DFT results

Task: estimate the Stillinger-Weber (force field) result for ordered ZnS₀.₅Se₀.₅ (P4̄m2) (+2.4% uniaxial strain along [001]).
Answer: average volume per atom 22 A^3/atom

Q: What does PBE give for Nb₂TaHfC₄ (P6̄m2)?
A: The theoretical band gap Eg is 0.0 eV.

Task: estimate the PBE result for NiCoSi₄ (R3̄m) (+1.5% uniaxial strain along [11-20], other dimensions held).
Answer: electronic density of states at the Fermi level N(EF) 0.208 states/eV per atom, E_strained − E_unstrained 2.567 meV per atom and uniaxial stress (tension positive) 4.069 GPa

Task: estimate the PBEsol result for ordered CdS₀.₅Se₀.₅ (P3m1) (P3m1 order with 25% unlike pairs).
Answer: average volume per atom 26 A^3/atom

Task: estimate the PBE result for K₂AlBZrO₆ (R3m).
Answer: a-axis length 5.628 Å, c-axis lattice parameter 17.55 Å, calculated density 3.137 g/cc and mean nearest-neighbor separation 1.829 Å

Task: estimate the PBEsol result for 27R-SiC (+1.5% uniaxial strain along [0001]).
Answer: E_strained − E_unstrained 3.798 meV per atom and uniaxial stress (tension positive) 7.795 GPa

Task: estimate the optB88-vdW result for NbW₃S₇Se (P3m1) (remark: doubtful: it includes the strain energy of another functional's geometry).
Answer: heat of formation -1.0 eV atom⁻¹

Task: estimate the PBEsol result for MoCrO₆ (P4mm) (remark: doubtful; without LO-TO splitting).
Answer: highest-frequency Γ mode without LO–TO splitting 1043 1/cm

Q: What does r2SCAN+rVV10 give for GeO (P4/nmm)?
A: The a-axis length is 3.554 Å, the c-axis lattice parameter is 4.304 Å, the calculated density is 5.414 g/cc, the mean nearest-neighbor separation is 2.054 Å, the shortest center-to-vertex distance in the Ge coordination polyhedron is 2.054 Å and the d_max from Ge to its first coordination shell is 2.054 Å.

Task: estimate the PET-OMAD-S (machine-learned potential) result for layered perovskite TiSr₂O₄ (at 10 GPa).
Answer: softest optical mode frequency at q = 0 (negative if unstable) 133.6 1/cm

Q: What does PBE0@PBE give for a sheet of BiSbSe3 (+0.75% biaxial strain in its plane) (remark: doubtful)?
A: The VBM depth below vacuum is 6.3 eV.

Task: estimate the PBE result for a sheet of Sn2S3Te (remark: doubtful: the cells may differ in a second way, such as a distortion that only some of them made, so their differences needn't come from the stated change).
Answer: theoretical band gap Eg 0.0 eV